Within r2SCAN on r2SCAN+rVV10 geometries, a surface Ta atom (bonded to 5 N, and to Ga of the adsorbate; 0.7 Å below the adsorbate-free surface's top heavy atom) beside reacted GaCl3 (split into Cl2Ga (on Ta) and Cl (on Ta)) on bare cubic TaN(100), distorted (coverage 0.65 per nm²) (remark: the thin slab distorts; the surface is metastable, as it has a lower form; other products may be lower) is found to have an atoms-in-molecules (AIM) charge on Ta in the ground state of 1.73 e and a Bader charge on Ta in the core-hole state, including the charge of the hole of 1.21 e.